Simulation summary

Compound; Case; Theory; Remark; Result
gaseous CI4; name: tetraiodomethane; binary-encounter-Bethe (BEB) theory on G0W0 levels//ωB97X-D3(BJ); this method missed its lab check; peak total electron-impact ionisation cross-section 24.3 Å²
Cl substituted on the Co sublattice at the Si-terminated CoSi2(111) ‖ Ta-terminated WC-type TaN(0001) coincidence interface; A = 0.86 nm² per solute, coincidence lattice of 7:12 surface meshes, azimuthal rotation 10.9°, TaN strained by -2.2% and -2.2%; DFT (PBEsol); "not checked against measurements; an idealized interface, with no sites tried inside the TaN; the solute relaxes over 1 Å off that site"; segregation energy at the most stable site, relative to a substitutional site in bulk CoSi2 (negative = favorable segregation) -0.44 eV
CaMgSi2O6 in non-crystalline form; reaction Ca-O + HF → Ca-F + H-O of one molecule with one Ca-O bond, one representative 2.36 Å Ca–O bond, attacked Ca bonded to 6 O, leaving O bonded to 1 Si, 1 Mg and 1 Ca at 104° and 129° to the bond; PBE0-D3(BJ) on r2SCAN+rVV10 geometries; "the same calculation in r2SCAN+rVV10 missed its lab check on reaction energies; a learned potential made the glass; other bonds change too; the search is unsure in glasses with a metal; the attacked bond doesn't fully break"; reaction energy relative to the gas-phase molecule and the pristine glass (negative = exothermic) -0.05 eV
amorphous In-Ga-Zn oxide (In:Ga:Zn = 1:4:1); "O atom (bonded to 3 Ga; 2.85 Å from the defect) at an O vacancy (charge 0; the missing O was bonded to 1 In and 2 Ga; nearest metals Ga at 1.3 Å, In at 1.9 Å, Ga at 2.0 Å, Zn at 3.3 Å and Ga at 3.4 Å)"; LAK on r2SCAN geometries; "such values missed their lab check; a learned potential made the glass"; NQCC C_Q for ¹⁷O 5.51 MHz
pristine α-Al2O3(0001); "surface Al atom (bonded to 3 O, and to Cl of the adsorbate; 0.5 Å above the adsorbate-free surface's top heavy atom) beside the adsorbed product of the step BCl3 → BCl2* + Cl*, adsorbed at an areal density of 0.73/nm²"; PBEsol ΔSCF on r2SCAN+rVV10 geometries; "its lab check passed, but had no case like this; its calibration, in a metal, may not carry over; the product may have lower forms"; BE(Al 2p3/2) relative to E_vac of the surface prior to adsorption (single-line experimental calibration) 77.97 eV
amorphous GaZnO_x (Ga/Zn = 1/2); "O atom (bonded to 4 Zn; 2.86 Å from the defect) at interstitial H (charge -1; as a hydroxyl; nearest metals Zn at 2.4 Å, Zn at 2.4 Å, Ga at 2.5 Å, Zn at 2.9 Å and Zn at 3.1 Å)"; HSE06 on r2SCAN geometries; "such values missed their lab check; a learned potential made the glass; metals trap two of the electrons, and in HSE06 such forms are almost never as stable as charge +1; includes a lasting rearrangement of the glass"; NQCC C_Q for ¹⁷O -1.39 MHz
H-covered AlN(0001) surface; reaction InCH3(g) + H* → InH(CH3)* (insertion in a surface bond) at a surface Al atom, 75% H coverage of the top-layer atoms, lateral cell area 1.00 nm²; HSE06-D3(BJ)//r2SCAN+rVV10; not checked against measurements; ΔE_ads before reaction (negative if bound) -2.86 eV
hydroxylated (101) surface of α-cristobalite SiO2, 4.9 OH nm⁻², all single silanols; "reaction O-Mn(C5H5)* + H2O → O-Mn(OH)* + CpH (co-reactant's ligand exchange; following O-H* + MnCp2 → O-Mn(C5H5)* + CpH; the grafted Mn is bonded to one O and one OH of the surface), surface cell area 1.63 nm²"; transition-state theory on rev-vdW-DF2//r2SCAN+rVV10; "r2SCAN+rVV10 missed its lab check on barriers; a lower path may exist; the products lie above the transition state; the reference surface isn't in its lowest form; the reference surface relaxed to a lower form"; "log10 of the reaction rate per free site in s⁻¹ from the gas at 1 Torr and 100 °C 3.7; log10 of the reaction rate per free site in s⁻¹ from the gas at 1 Torr and 200 °C 3.3; log10 of the reaction rate per free site in s⁻¹ from the gas at 1 Torr and 300 °C 3.0; log10 of the reaction rate per free site in s⁻¹ from the gas at 1 Torr and 400 °C 2.9; log10(k/s⁻¹) from the adsorbed state at 100 °C 6.8; log10(k/s⁻¹) from the adsorbed state at 200 °C 8.0"